Simulation summary

DFT-HSE06 gives Au_{Ag} (14-fold site) in Ag₄Zn₃ in No. 191 (6.25% Au doping) (remark: doubtful: the cells may differ in a second way, such as a distortion that only some of them made, so their differences needn't come from the stated change) a density of electronic states g(E) within roughly 0.4 eV on either side of the Fermi level of 0.281 states/eV per atom. r2SCAN+rVV10 gives Se_{Co}[0] (4-fold site) in Co₅Se₈ in No. 119 (supercell of 26 atoms) a density of electronic states g(E) within roughly 0.4 eV on either side of the Fermi level of 0.505 states/eV per atom. OFR2 predicts that TiHfZr₇ in No. 187 has a density of electronic states g(E) within roughly 0.4 eV on either side of the Fermi level of 1.007 states/eV per atom and an excess enthalpy over a mechanical mixture of P6/mmm TiZr₈ and P6/mmm TiHf₈ of -15.56 meV per atom. vdW-DF-cx predicts that Ga substituting for Zn (site 3 of 3) in Sr5Zn6 in C2/m (1 in 18) has a density of electronic states g(E) within roughly 0.4 eV on either side of the Fermi level of 0.805 states/eV per atom. r2SCAN+SOC gives v_{Sn}[0] (next to 4 S and 2 Te) in HfSnS₂Te₂ in No. 8 (supercell of 36 atoms) (remark: doubtful: the average over energy may be far from the value at the Fermi level itself, and can even change the other way) a density of electronic states g(E) within roughly 0.4 eV on either side of the Fermi level of 0.127 states/eV per atom. DFT-HSE06 gives MnFe₂Pd₃Ni₃ in No. 155 a density of electronic states g(E) within roughly 0.4 eV on either side of the Fermi level of 0.342 states/eV per atom, an electron spin polarization in an energy window around E_F of -39.88 %, a max. atomic spin moment m_s of 4.221 Bohr magnetons and an excess enthalpy over a mechanical mixture of P6̄m2 FePdNi and P6̄m2 MnPdNi of -33.96 meV per atom. DFT-HSE06 gives Al₂PAs in No. 2 a density of electronic states g(E) within roughly 0.4 eV on either side of the Fermi level of 0.140 states/eV per atom. r2SCAN-L predicts that Ag₉Al₂Sn in No. 123 has a density of electronic states g(E) within roughly 0.4 eV on either side of the Fermi level of 0.300 states/eV per atom. DFT (LDA) predicts that InGa3N2As2 in Cmm2 has a density of electronic states g(E) within roughly 0.4 eV on either side of the Fermi level of 0.138 states/eV per atom. DFT-PBEsol gives Oᵢ[0] in CrRh₇ in No. 225 (supercell of 32 atoms) a density of electronic states g(E) within roughly 0.4 eV on either side of the Fermi level of 1.176 states/eV per atom, an electron spin polarization in an energy window around E_F of 12.05 %, a total magnetization of the cell of 4.804 Bohr magnetons and a max. atomic spin moment m_s of 2.103 Bohr magnetons. DFT-HSE06 gives In_{Ag}[0] (11-fold site) in Ni₄Ag₃In₃ in No. 164 (supercell of 30 atoms) a density of electronic states g(E) within roughly 0.4 eV on either side of the Fermi level of 0.387 states/eV per atom. WC predicts that TaAu₅ in No. 38 has a density of electronic states g(E) within roughly 0.4 eV on either side of the Fermi level of 0.505 states/eV per atom.